amorphous In-Ga-Zn-O (In:Ga:Zn = 1:2:1), O atom (bonded to 1 In, 2 Ga and 1 Zn; to 1 In and 2 Ga without the defect; 3.80 Å from the defect) at an O vacancy holding two H (charge +2; as one H on metal and a hydroxyl; the missing O was bonded to 1 In, 2 Ga and 1 Zn; nearest metals Zn at 1.8 Å, In at 2.0 Å, Ga at 2.4 Å, Ga at 2.8 Å and Ga at 3.2 Å) by DFT (r2SCAN) (remark: such values missed their lab check; a learned potential made the glass; includes a lasting rearrangement of the glass) => quadrupole coupling C_Q of ¹⁷O 4.33 MHz, field-gradient asymmetry η 0.35
free-standing (101) slab of tetragonal (P42/nmc) Hf0.5Zr0.5O2 with 6 cation layers, indexed on a 3.6 × 3.6 × 5.2 Å cell, Hf and Zr in alternate planes, bare, doped with 2 Y for Hf and 1 O vacancy per 45 Å² cell, dopants in the middle layers by r2SCAN+rVV10 (remark: not checked against measurements; the doped film is only metastable) => mean effective coordination number of Y 7.3, mean bond length of Y 2.314 Å, mean Bader charge of Y 2.25 e, shortest distance from Y to Y 3.54 Å, shortest distance from Y to O vacancy 4.09 Å, mean change in the bond vectors far from the dopants 0.13 Å